Calculated properties

Compound  Symmetry  Case  Functional  Remark  Result
TaPd2Zn  P4/mmm, tetragonal  (110) face, thickness t = 6.0 Å  hybrid DFT (HSE06)  -  D(E) averaged from about 0.2 eV below to about 0.2 eV above E_F 0.461 states/eV per atom
RhPt2B  Pmmn, orthorhombic  neutral Pt-on-Rh antisite defect (PtRh), pure-element reservoirs, 32-atom supercell  DFT (r2SCAN)  -  energy of formation 0.07 eV
Sr4SnPbS6  C2, monoclinic  -  DFT (r2SCAN)  -  direction-averaged hole mass m_h (harmonic mean) 1.201 m₀; median energy of optical transitions 4.896 eV; mixing energy relative to Sr2SnS3 and Sr2PbS3 in the C2/c structure 0.193 meV per atom
AuBi  Fm-3m, cubic  -  HISS+SOC  -  calculated band gap 0.00 eV
MgCu4P2  P42/mnm, tetragonal  (001) face, thickness t = 3.7 Å  MACE-MPA-0 (machine-learned potential)  -  surface energy γ 0.70 J/m²
tungsten trisulfide  Pm-3m, cubic  -  vdW-DF-C09  -  cell volume per atom 25.2 Å^3/atom
Ru4FeAl3  P4/mmm, tetragonal  substitutional Co impurity at the Fe site (CoFe), site fraction 1/4  hybrid DFT (HSE06)  -  D(E) averaged from about 0.4 eV below to about 0.4 eV above E_F 0.465 states/eV per atom; DOS spin polarization near E_F -4.99 %; net magnetic moment of the simulation cell (spin only) 4.135 Bohr magnetons; maximum spin magnetic moment on a single atom 3.311 Bohr magnetons
La2RuAlO6  R-3, rhombohedral  (11-20) face, thickness t = 11.1 Å  DFT (PBEsol)  -  surface energy γ 1.36 J/m²
BaIrCu  C2/m, monoclinic  (100) face, thickness t = 5.3 Å  hybrid DFT (HSE06)  doubtful: it includes the strain energy of another functional's geometry  surface energy γ 0.51 J/m²
FePt4Pd  P4/mmm, tetragonal  (110) face, thickness t = 3.9 Å  DFT (PBEsol)  -  net magnetization 0.66 μ_B/atom
LaPdGaAl2  -  slab model of the (100) surface, thickness ≈ 9 Å, indexed as {100} in the underlying tetragonal cell, In substituted for the outermost Al  DFT (r2SCAN)  -  D(E) averaged from about 0.2 eV below to about 0.2 eV above E_F 0.682 states/eV per atom
W7Ni6  R-3m  (10-11) surface, 4.1 Å film  DFT (r2SCAN)  -  D(E) averaged from about 0.2 eV below to about 0.2 eV above E_F 1.095 states/eV per atom
Cd4SnS5  I4/mmm, tetragonal  (110) face, thickness t = 10.9 Å  DFT (r2SCAN)  -  calculated direct gap E_g,dir 0.679 eV
PuAl3  R-3m, rhombohedral  substitutional In impurity at the Al site (InAl) (site 1 of 2), 11.1% In-doped  vdW-DF-cx  not the ground state  D(E) averaged from about 0.4 eV below to about 0.4 eV above E_F 1.703 states/eV per atom; DOS spin polarization near E_F 73.05 %; net magnetic moment of the simulation cell (spin only) 16.11 Bohr magnetons; maximum spin magnetic moment on a single atom 5.064 Bohr magnetons
MgAu3Cu  C2/c  neutral Au-on-Mg antisite, 30-atom cell  hybrid DFT (HSE06)  -  D(E) averaged from about 0.4 eV below to about 0.4 eV above E_F 0.242 states/eV per atom
InAl2P2As  Cm, monoclinic  (010) face, thickness t = 4.0 Å  DFT (PBEsol)  -  conduction band minimum below the vacuum level 3.76 eV